Calculated properties

the insertion of SiH(SiH3) into H3C-SiH3
functional: OrbMol (a learned potential, on PBE0 structures)
insertion barrier ΔE‡: 29.58 kJ/mol
overall reaction energy: -214.95 kJ/mol
triplet energy of the inserting species relative to its singlet: 70.91 kJ/mol

Σ5(310) Mo GB with O_i at site 3
functional: LDA (SIESTA, on a learned potential's structure, single-ζ)
RA: 0.8486 fΩ m²

(202̄1) grain boundary in ruthenium with sulfur filling interstice 1 and oxygen replacing the host atom at the open site
functional: PET-MAD (a learned potential)
segregation energy normalized by the number of defects: -1.14 eV
γGB: -0.696 J/m2
excess volume Vex: 0.987 Å

molybdenum Σ = 3 (111) boundary with one compressed-site vacancy per 2-fold supercell
functional: DFT (r2SCAN)
segregation energy normalized by the number of defects: -1.76 eV
γGB: 2.65 J/m2
excess volume Vex: 0.300 Å
RA: 0.8276 fΩ m²

interfacial C migration in Si(110)/SiO₂ (model A, path O-Si⁴⁺-O, site 4, Si-O-Si angles 128°, 177°)
functional: PET-MAD (a learned potential)
energy of formation relative to the atom in the silicon crystal: 4.11 eV
reaction energy of the hop: 0.280 eV

Al-doped a-Ti₀.₅₀Si₀.₅₀/Si contact (wide-cell sample 6, dopant on Si site 6 in plane 4, with 4 Si neighbors)
functional: a tunnelling model on r²SCAN (VASP, relaxed)
log10 of the specific contact resistance in Ω cm²: -9.24

substitutional Sb on Si site 4 (7 Ti and 3 Si neighbors) in the film of the amorphous Ti₀.₅₀Si₀.₅₀/Si contact (sample 3)
functional: a tunnelling model on r²SCAN (VASP, relaxed)
log10 of the specific contact resistance in Ω cm²: -9.39

Ga_Si at the a-Ti₀.₅₀(Si,Ge)0.50/Si₀.₅Ge₀.₅ contact (sample 10, plane 1, site 1, neighbors: 2 Ti, 2 Ge, 1 Si)
functional: r²SCAN (VASP, relaxed)
segregation energy relative to the bulk: -0.724 eV
change in electron Schottky barrier height: 0.0291 eV
dopant-induced volume change: -0.909 Å3